Calculated properties

Cd2Sb2O7 (Fd-3m), (110) surface, against: water by HSE06, as a correction to r2SCAN => ionization energy I from DFT-HSE06 7.73 eV, electron affinity χ calculated with HSE06 5.51 eV